| Compound | Symmetry | Method | Average volume per atom [Å³ per atom] |
|---|---|---|---|
| Be3 Hg2 Se6 Zn1 | P3m1 | r2SCAN | 21.9 |